a mean-field microkinetic model on rev-vdW-DF2 (worse than guessing on published processes) predicts that thermal ALD, film: Mo5Si3, starting surface: Mo5Si3(110), Si-terminated, pulse sequence: MoCl5, SiH4, H2 (doses: 10 Pa for 2 s then 100 Pa for 10 s then 100 Pa for 10 s, with 5 s purges) (remark: this model missed its lab check; some by-products' volatility is assumed; no growth of Mo5Si3; that may be false, as this functional puts deposition too far uphill; the amount may depend on the film's assumed reach) has a net Mo growth per cycle (200 °C) of 0.00 atoms/nm², a net Si growth per cycle (200 °C) of 0.00 atoms/nm², a net Mo growth per cycle (300 °C) of 0.00 atoms/nm², a net Si growth per cycle (300 °C) of 0.00 atoms/nm², a net Mo growth per cycle (400 °C) of 0.00 atoms/nm² and a net Si growth per cycle (400 °C) of 0.00 atoms/nm².
a mean-field microkinetic model on RPBE//rev-vdW-DF2 (worse than guessing on published processes) predicts that thermal atomic layer deposition of MoSi2 from MoF6 followed by SiH3CH3 on the Mo/Si-terminated (110) surface of tetragonal MoSi2 (doses: 10 Pa for 2 s then 100 Pa for 10 s, with 5 s purges) (remark: this model missed its lab check; saturation is unsure, as dense layers rebuild the surface; no growth of MoSi2, with solid C favoured; that may be false, as this functional puts deposition too far uphill) has a net Mo growth per cycle (400 °C) of 0.00 atoms/nm² and a net Si growth per cycle (400 °C) of 0.00 atoms/nm².
a mean-field microkinetic model on RPBE//rev-vdW-DF2 (worse than guessing on published processes) predicts that thermal Mo ALD on Mo(321) (MoO2(acac)2/purge/Si2H6/purge) (doses: 10 Pa for 2 s then 100 Pa for 10 s, with 5 s purges, acac: acetylacetonate) (remark: this model missed its lab check; every site acts as a step edge in the model; the precursor already loosens a ligand as it lands; the model has no sink for the precursor's carbon, so any that stays limits growth; saturation is unsure, as dense layers rebuild the surface; no growth of Mo, with solid SiO2 favoured; that may be false, as this functional puts deposition too far uphill) has a net Mo growth per cycle (200 °C) of 0.00 atoms/nm².